At the r2SCAN level, iridium (Ir) (P6_3/mmc, No. 194) shows a Re ε_r at 633 nm wavelength of -33 and an optical dielectric constant (imaginary part, 633 nm) of 42.

According to r2SCAN, Ga2S2Se (Cc, No. 9) has a C46 of -2.1 GPa.

At the HSE06+SOC level, β-gold monoselenide (C2/m, No. 12) shows a m_e* of 0.21 m0.

According to r2SCAN, MnN4WZn2 (I-42m, No. 121) has a ⟨q_Bader⟩(Zn) of 1.14 e, a ⟨q_Bader⟩(Mn) of 1.36 e, a ⟨q_Bader⟩(W) of 2.45 e and a ⟨q_Bader⟩(N) of -1.52 e.